Computed values

crystal & space group & case & theory & remark & result \\
\hline
Cu & Fm-3m & kink in the step along [1-10] on the (110) surface, unreconstructed, from the vicinal (15 17 -3) surface with kinks 7.6 Å apart and terraces 9.5 Å wide & LDA on rescaled PBEsol geometries & the same calculation in r2SCAN+rVV10 missed its lab check; not converged with the slab's thickness or the k-mesh & kink creation energy 178 meV; estimated mean separation of thermally excited kinks (25 °C, independent-kink approximation) 130 nm; estimated mean separation of thermally excited kinks (200 °C, independent-kink approximation) 10 nm; estimated mean separation of thermally excited kinks (400 °C, independent-kink approximation) 3.0 nm \\
Mo & Im$\bar{3}$m, no. 229 & kink in the [1$\bar{1}$1]-oriented step on the (110) surface, from high-index vicinal planes (17 14 $\bar{5}$) and (15 10 $\bar{3}$), not reconstructed, terraces 9.1 and 8.7 Å across, interkink distances 11.7 and 9.9 Å, average over the step's two kink geometries & r²SCAN+rVV10 on rescaled PBEsol geometries & this method missed its lab check & kink creation energy 326 meV; estimated mean separation of thermally excited kinks (25 °C, independent-kink approximation) 43000 nm; estimated mean separation of thermally excited kinks (200 °C, independent-kink approximation) 400 nm; estimated mean separation of thermally excited kinks (400 °C, independent-kink approximation) 37 nm \\
W & Im$\bar{3}$m, no. 229 & kink in the [001]-oriented step on the (110) surface, calculated on vicinal (10 5 $\bar{1}$) with 6.7 Å wide terraces and a kink–kink distance of 7.9 Å, no reconstruction & LDA on rescaled PBEsol geometries & the same calculation in r2SCAN+rVV10 missed its lab check; negative in at least one functional, perhaps from numerical error or the kinks' interaction & kink creation energy -28 meV \\
Ir & Fm$\bar{3}$m, no. 225 & kink on the close-packed B-type step (triangular microfacet) on the (111) surface, calculated on vicinal (9 11 5) with 7.8 Å wide terraces and a kink–kink distance of 6.8 Å, no reconstruction & RPBE on rescaled PBEsol geometries & the same calculation in r2SCAN+rVV10 missed its lab check; not converged with the slab's thickness or the k-mesh & kink creation energy 307 meV; estimated mean separation of thermally excited kinks (25 °C, independent-kink approximation) 21000 nm; estimated mean separation of thermally excited kinks (200 °C, independent-kink approximation) 250 nm; estimated mean separation of thermally excited kinks (400 °C, independent-kink approximation) 27 nm \\